crystal	case	functional	remark	result
a-HfO₂ with an OH site density of 6.7 sites/nm²	reaction O-[C3H9Si]* + Y(MeCp)3 → O-Y(MeCp)2* + [C3H9Si]MeCp (Y(MeCp)3 = tris(methylcyclopentadienyl)yttrium) at a full inhibitor layer of (dimethylamino)trimethylsilane (bound by SiMe3(NMe2) + H* → SiC3H9* + C2H7N; 2.5 per nm²), 1.19 nm² slab cell, gas phase at 10 Pa	transition-state theory on ωB97M-V//r²SCAN+rVV10	not checked against measurements; from a constrained structure, not a true saddle; one patch of a glass that a learned potential made; with estimated vibrations	base-10 logarithm of the unimolecular rate constant from the adsorbed state in s⁻¹ at 250 °C -25.2
Cu(111) (clean surface)	reaction HfCl4 → HfCl3* + Cl* at a full inhibitor layer of phenol (bound by phenol → C6H5O* + ½ H2; 4.7 per nm²), less one molecule per cell,, 1.48 nm² slab cell, gas phase at 10 Pa	transition-state theory on rev-vdW-DF2//r²SCAN+rVV10	not checked against measurements; from a constrained structure, not a true saddle; the inhibitors move aside, over an unknown barrier; with estimated vibrations	base-10 logarithm of the unimolecular rate constant from the adsorbed state in s⁻¹ at 250 °C 7.3
W(110) (clean surface)	reaction [C6H12BO2]* + MoCl5 → Cl* + [C6H12BO2]MoCl4* at a full inhibitor layer of pinacolborane (bound by HBpin → BC6H12O2* + ½ H2; 2.7 per nm²), 1.48 nm² slab cell, gas phase at 10 Pa	transition-state theory on optB88-vdW//r²SCAN+rVV10	not checked against measurements; each molecule is taken to wait as the bound ion; from a constrained structure, not a true saddle; the adsorbed precursor is ionized, so this holds only at about one per cell; the top may be a constrained point on the way into the layer; the top may be too high; with estimated vibrations	base-10 logarithm of the unimolecular rate constant from the adsorbed state in s⁻¹ at 400 °C -6.0
amorphous SiO₂ bearing 4.1 fluorine atoms per square nanometer	reaction MoOCl4 → MoOCl3* + Cl* (opening one of the surface's Si-O bonds), 1.45 nm² slab cell, gas phase at 10 Pa	transition-state theory on ωB97M-V//r²SCAN+rVV10	r2SCAN+rVV10 missed its lab check on sticking probabilities; a higher saddle may lie on the way; one patch of a glass that a learned potential made; the slab has a lower form; with estimated vibrations	base-10 logarithm of the unimolecular rate constant from the adsorbed state in s⁻¹ at 250 °C -0.5
Ru(0001) (clean surface)	reaction Ru(tmm)(CO)3 → C7H5O3Ru* + H* (by C-H scission; Ru(tmm)(CO)3 = tricarbonyl(trimethylenemethane)ruthenium) at a full inhibitor layer of 1-octanethiol (bound by OctSH → C8H17S* + ½ H2; 5.7 per nm²), less one molecule per cell,, 1.57 nm² slab cell, gas phase at 10 Pa	transition-state theory on optB88-vdW//r²SCAN+rVV10	not checked against measurements; a higher saddle may lie on the way; from a constrained structure, not a true saddle; the inhibitors move aside, over an unknown barrier; the reference layer relaxed to a lower form; the top may be a constrained point on the way into the layer; with estimated vibrations	base-10 logarithm of the unimolecular rate constant from the adsorbed state in s⁻¹ at 250 °C -1.8
a-Si₃N₄ surface bearing 4.3 NH₂ groups and 4.3 NH groups per nm²	reaction Mo(CO)6 → MoC6O6(NH2)* (in which the surface's Si-N bond parts, with what it took from the surface in brackets) at a full inhibitor layer of octylphosphonic acid (bound by OctPO3H2 + NH2* → PC8H18O3* + NH3; 4.3 per nm²), less one molecule per cell,, 1.16 nm² slab cell, gas phase at 10 Pa	transition-state theory on HSE06-D3(BJ)//r²SCAN+rVV10	not checked against measurements; from a constrained structure, not a true saddle; its edge-sharing tetrahedra may be unusually reactive; one patch of a glass that a learned potential made; the reference layer relaxed to a lower form; the slab has a lower form; with estimated vibrations	base-10 logarithm of the unimolecular rate constant from the adsorbed state in s⁻¹ at 250 °C -31.3
TiN(100) (clean surface)	reaction [C5H4N]* + Mo(cht)(CO)3 → [C5H4N]Mo(cht)(CO)2* + CO (Mo(cht)(CO)3 = tricarbonyl(cycloheptatriene)molybdenum) at a full inhibitor layer of pyridine (bound by pyridine → C5H4N* + ½ H2; 4.5 per nm²), less one molecule per cell,, 1.78 nm² slab cell, gas phase at 10 Pa	transition-state theory on optB88-vdW//r²SCAN+rVV10	not checked against measurements; a spectator ligand has slipped on or left its metal; its electronic state is in doubt; with estimated vibrations	base-10 logarithm of the unimolecular rate constant from the adsorbed state in s⁻¹ at 250 °C -15.4